Compound  Space group  Case  Method  Remark  Result
fcc Ar  Fm-3m  at 3 GPa  HSE06+D3  doubtful  hole conductivity effective mass (directional harmonic mean) 1.757 m_0
Y4AuCd  P4/mmm  -  r²SCAN  -  bulk modulus B$_{0}$ 55 GPa
Ba2CdO3  I4/mmm  -  GGA-PBEsol  -  bulk modulus B$_{0}$ 65 GPa
tetragonal Sc$_{2}$Cu  I4/mmm  -  PET-OMat-S (machine-learned potential)  -  Voigt–Reuss–Hill shear modulus 31.01 GPa; modulus of elasticity (Hill average) 80.32 GPa; elastic stiffness coefficient c$_{11}$ 95.93 GPa; elastic stiffness coefficient c$_{12}$ 42.97 GPa; elastic stiffness coefficient c$_{13}$ 55.37 GPa; elastic stiffness coefficient c$_{33}$ 89.34 GPa